Q: What does r2SCAN+rVV10 give for the reaction Si2H6(g) → Si2H5* + H* (dissociative adsorption; Si2H5 goes to the P atom and H to the Si atom) at the two atoms of one dimer (bare Si and bare P) on clean Si(001)-2x1 (cell cross-section 2.36 nm² parallel to the surface)?
A: The length of the new Si-P bond in the product is 2.28 Å and the length of the new H-Si bond in the product is 1.49 Å.

Task: estimate the r2SCAN+rVV10 result for the reaction SiH2Cl2(g) → SiHCl2* + H* (dissociative adsorption; SiHCl2 goes to the P atom and H to the Ge atom) at the two atoms of one dimer (bare Ge and bare P) on clean Ge(001)-2×1 (2.56 nm² cell).
Answer: length of the new Si-P bond in the product 2.23 Å and length of the new H-Ge bond in the product 1.55 Å